Calculated properties

Sn$_5$Si$_6$ in C2/c, No. 15 by TPSS => D(E) averaged from about 0.4 eV below to about 0.4 eV above E$_F$ 0.464 states/eV per atom
TaNbMo2S8 in Imm2 by rev-vdW-DF2 (remark: doubtful) => D(E) averaged from about 0.4 eV below to about 0.4 eV above E$_F$ 0.345 states/eV per atom
Co$_7$Hf$_4$Ge$_6$ in Im$\bar{3}$m, No. 229 by DFT-PBE => D(E) averaged from about 0.4 eV below to about 0.4 eV above E$_F$ 0.442 states/eV per atom
Sn$_3$Ag$_5$Au$_4$ in P3m1, No. 156 by DFT-PBEsol => D(E) averaged from about 0.4 eV below to about 0.4 eV above E$_F$ 0.239 states/eV per atom
NbTaAl$_2$Se$_8$ in C2/m, No. 12, keeping the V$_2$TaNbSe$_8$ lattice by DFT-PBEsol => D(E) averaged from about 0.4 eV below to about 0.4 eV above E$_F$ 0.285 states/eV per atom
B2 AuMn by DFT-PBEsol => D(E) averaged from about 0.4 eV below to about 0.4 eV above E$_F$ 0.581 states/eV per atom, maximum atom-resolved spin moment 3.824 μ_B; vs experimental value: AuMn (body-centred tetragonal, c/a < 1, P4/mmm): ordered moment 4.2 μB (for Mn)
MoW$_3$Se$_3$Te$_5$ in Pm, No. 6 by PBE+D3(BJ) => D(E) averaged from about 0.4 eV below to about 0.4 eV above E$_F$ 0.298 states/eV per atom
Ru$_3$TiO$_8$ in C2/m, No. 12, [001] axis strained by -3%, remaining dimensions unchanged by optB88-vdW => D(E) averaged from about 0.4 eV below to about 0.4 eV above E$_F$ 0.680 states/eV per atom, strain energy 8.454 meV/atom, σ (uniaxial, tension positive) -8.358 GPa
silver metagermanate in Cmc2$_1$, No. 36 by DFT-PBE (remark: doubtful) => D(E) averaged from about 0.4 eV below to about 0.4 eV above E$_F$ 0.074 states/eV per atom
VTaNb$_4$C$_2$N$_4$ in Cm, No. 8, [100] axis strained by +2%, remaining dimensions unchanged by r2SCAN+rVV10 => D(E) averaged from about 0.4 eV below to about 0.4 eV above E$_F$ 0.486 states/eV per atom
Sn$_2$Co$_3$Ag$_3$ in R3m, No. 160, spin-restricted by DFT (LDA) => D(E) averaged from about 0.4 eV below to about 0.4 eV above E$_F$ 1.025 states/eV per atom
Mo3ReS4Se4 in P3m1, +1% biaxial strain in the (0001) plane by DFT (LDA) (remark: doubtful) => D(E) averaged from about 0.4 eV below to about 0.4 eV above E$_F$ 0.280 states/eV per atom